DFT results

Q: What does r²SCAN + T-matrix and Boltzmann transport give for a Be_Si center in beta-N4Si3 (charge -2, no free-carrier scattering, 1e20 defects/cm³, averaged over directions) (remark: this method missed its lab check on dopants that give free carriers; the change in the bonds probably reaches beyond the atoms calculated; this method makes the pure crystal's conductivity far too high)?
A: The phonon thermal conductivity at 300 K with the defect's mass mismatch but unchanged force constants is 179 W/m-K.

Q: What does r²SCAN + T-matrix and Boltzmann transport give for interstitial O in wurtzite AlN [P63mc] (charge -2, no free-carrier scattering, 1e20 defects/cm³, averaged over directions) (remark: this method missed its lab check on dopants that give free carriers; the defect's scattering is probably a little low)?
A: The lattice contribution to thermal conductivity at 300 K including boundary scattering with Lb = 20 nm is 25.4 W/m-K, the lattice contribution to thermal conductivity at 300 K including boundary scattering with Lb = 100 nm is 47.2 W/m-K and the lattice contribution to thermal conductivity at 300 K including boundary scattering with Lb = 1000 nm is 72.4 W/m-K.

Task: estimate the r²SCAN + T-matrix and Boltzmann transport result for a Ru_Al center in alpha-Al2O3 (charge -1, no free-carrier scattering, 1e20 defects/cm³, averaged over directions) (remark: this method missed its lab check on dopants that give free carriers).
Answer: phonon thermal conductivity at 300 K with the defect's mass mismatch but unchanged force constants 31.3 W/m-K

Q: What does PBEsol (partly with r²SCAN force constants) + T-matrix and Boltzmann transport give for a F_P center in InP (charge +2, F relaxed off the site, no free-carrier scattering) (remark: the same calculation in r2SCAN missed its lab check on dopants that give free carriers; the defect's scattering is probably a little low; rough, as an atom is too loosely held to be harmonic)?
A: The 300 K lattice thermal conductivity at a defect density of 1E17 cm-3 is 49.4 W/m-K, the lattice thermal conductivity at 300 K for a defect concentration of 1 × 10¹⁸ cm⁻³ is 42.1 W/m-K, the lattice thermal conductivity at 300 K for a defect concentration of 1 × 10¹⁹ cm⁻³ is 26.3 W/m-K and the κL at 300 K with 1 × 10²⁰ defects/cm³ is 11.3 W/m-K.

Task: estimate the r²SCAN + T-matrix and Boltzmann transport result for a Sn_In center in AsIn (charge +1, no free-carrier scattering, 1e20 defects/cm³) (remark: this method missed its lab check on dopants that give free carriers; the defect's scattering is probably a little low; the host's gap nearly or wholly closes in this functional).
Answer: lattice contribution to thermal conductivity at 300 K including boundary scattering with Lb = 20 nm 3.17 W/m-K, lattice contribution to thermal conductivity at 300 K including boundary scattering with Lb = 100 nm 7.08 W/m-K and lattice contribution to thermal conductivity at 300 K including boundary scattering with Lb = 1000 nm 14.8 W/m-K

Q: What does HSE06 (partly with r²SCAN force constants) + T-matrix and Boltzmann transport give for a P_Be center in wurtzite BeO (charge +3, no free-carrier scattering, averaged over directions) (remark: the same calculation in r2SCAN missed its lab check on dopants that give free carriers; the defect's scattering is probably a little low; from a small supercell, whose images affect the defect strongly; the force constants are rough)?
A: The 300 K lattice thermal conductivity at a defect density of 1E17 cm-3 is 381 W/m-K, the lattice thermal conductivity at 300 K for a defect concentration of 1 × 10¹⁸ cm⁻³ is 373 W/m-K, the lattice thermal conductivity at 300 K for a defect concentration of 1 × 10¹⁹ cm⁻³ is 310 W/m-K, the κL at 300 K with 1 × 10²⁰ defects/cm³ is 149 W/m-K and the κph (T = 300 K, n_def = 1 × 10²¹ cm⁻³) is 54.5 W/m-K.

Task: estimate the r²SCAN + T-matrix and Boltzmann transport result for an In_C center in 4H-CSi [P6_3mc] (4H polytype, hexagonal (h) C site, charge +1, 2 unpaired electrons, no free-carrier scattering, averaged over directions) (remark: this method missed its lab check on dopants that give free carriers; the defect's scattering is probably a little low; leaves out scattering by the defect's spin or reorientation; rough, as it's largely extrapolated to long waves).
Answer: κph (T = 300 K, n_def = 1 × 10²¹ cm⁻³) 37.4 W/m-K

Q: What does HSE06 (partly with r²SCAN force constants) + T-matrix and Boltzmann transport give for a H_N center in cubic BN (charge -2, H relaxed off the site, like an interstitial beside a vacancy, no free-carrier scattering, 1e20 defects/cm³) (remark: the same calculation in r2SCAN missed its lab check on dopants that give free carriers; from a small supercell, whose images affect the defect strongly)?
A: The phonon thermal conductivity at 300 K with the defect's mass mismatch but unchanged force constants is 790 W/m-K.

Q: What does PBEsol (partly with r²SCAN force constants) + T-matrix and Boltzmann transport give for As on Mg's site in MgO [Fm-3m] (charge +1, no free-carrier scattering, 1e20 defects/cm³) (remark: the same calculation in r2SCAN missed its lab check on dopants that give free carriers; the defect's scattering is probably a little low)?
A: The lattice thermal conductivity at 300 K with defect scattering from force-constant changes only is 47.4 W/m-K.

Q: What does PBEsol (partly with r²SCAN force constants) + T-matrix and Boltzmann transport give for a P_N center in InN (neutral, 1e20 defects/cm³, averaged over directions) (remark: the same calculation in r2SCAN missed its lab check; the host's gap nearly or wholly closes in this functional)?
A: The lattice contribution to thermal conductivity at 300 K including boundary scattering with Lb = 20 nm is 9.83 W/m-K, the lattice contribution to thermal conductivity at 300 K including boundary scattering with Lb = 100 nm is 22.1 W/m-K and the lattice contribution to thermal conductivity at 300 K including boundary scattering with Lb = 1000 nm is 42.5 W/m-K.

Task: estimate the r²SCAN + T-matrix and Boltzmann transport result for an In_B center in zinc-blende BP (neutral, 1e20 defects/cm³) (remark: this method missed its lab check).
Answer: lattice contribution to thermal conductivity at 300 K including boundary scattering with Lb = 20 nm 26.0 W/m-K, lattice contribution to thermal conductivity at 300 K including boundary scattering with Lb = 100 nm 55.7 W/m-K and lattice contribution to thermal conductivity at 300 K including boundary scattering with Lb = 1000 nm 86.6 W/m-K

Q: What does HSE06 (partly with r²SCAN force constants) + T-matrix and Boltzmann transport give for Ge on Al's site in AlSb [F-43m] (charge +1, no free-carrier scattering, 1e20 defects/cm³) (remark: the same calculation in r2SCAN missed its lab check on dopants that give free carriers)?
A: The phonon thermal conductivity at 300 K with the defect's mass mismatch but unchanged force constants is 51.1 W/m-K.

Q: What does PBEsol (partly with r²SCAN force constants) + T-matrix and Boltzmann transport give for an In_C center in diamond (C) (charge +1, 2 unpaired electrons, no free-carrier scattering, 1e20 defects/cm³) (remark: the same calculation in r2SCAN missed its lab check on dopants that give free carriers; leaves out scattering by the defect's spin or reorientation; rough, as its spin state depends on the k-points)?
A: The lattice contribution to thermal conductivity at 300 K including boundary scattering with Lb = 20 nm is 58.7 W/m-K, the lattice contribution to thermal conductivity at 300 K including boundary scattering with Lb = 100 nm is 139 W/m-K and the lattice contribution to thermal conductivity at 300 K including boundary scattering with Lb = 1000 nm is 223 W/m-K.

Q: What does HSE06 (partly with r²SCAN force constants) + T-matrix and Boltzmann transport give for Sb on Ga's site in alpha-Ga2O3 [R-3c] (neutral, 1e20 defects/cm³, averaged over directions) (remark: the same calculation in r2SCAN missed its lab check)?
A: The phonon thermal conductivity at 300 K with the defect's mass mismatch but unchanged force constants is 14.1 W/m-K and the lattice thermal conductivity at 300 K with defect scattering from force-constant changes only is 13.2 W/m-K.

Q: What does PBEsol (partly with r²SCAN force constants) + T-matrix and Boltzmann transport give for Ca on Ga's site in ZnInGaO4 [R3m] (ordered model, charge -1, no free-carrier scattering, 1e20 defects/cm³, averaged over directions) (remark: the same calculation in r2SCAN missed its lab check on dopants that give free carriers; the defect's scattering is probably a little low; the real, disordered material conducts heat much less well)?
A: The lattice thermal conductivity at 300 K with defect scattering from force-constant changes only is 20.5 W/m-K.

Q: What does PBEsol (partly with r²SCAN force constants) + T-matrix and Boltzmann transport give for a Ge_Ga center in GaN (charge +1, no free-carrier scattering, 1e20 defects/cm³) (remark: the same calculation in r2SCAN missed its lab check on dopants that give free carriers; the defect's scattering is probably a little low)?
A: The in-plane (⊥ c) lattice thermal conductivity at 300 K is 203 W/m-K and the c-axis lattice thermal conductivity κL at 300 K is 198 W/m-K.